DFT results

solid Fe(C17H29)(C7H19Si2) (C17H29 has SMILES CC(C)(C)c1cc(C(C)(C)C)[c-](C(C)(C)C)c1, C7H19Si2 has SMILES C[Si](C)(C)[CH-][Si](C)(C)C), P21/c molecular crystal with 4 formula units in the primitive unit cell by PBE0-D4//rev-vdW-DF2 (remark: the same calculation in rev-vdW-DF2 missed its lab check on differences between like compounds) → magnitude of the static lattice energy (vibrations neglected) 116.0 kJ/mol, enthalpy of sublimation at 298 K, estimated as the static sublimation energy minus 2RT 111.1 kJ/mol, D4 London dispersion contribution to the sublimation energy (no vibrations) 139.3 kJ/mol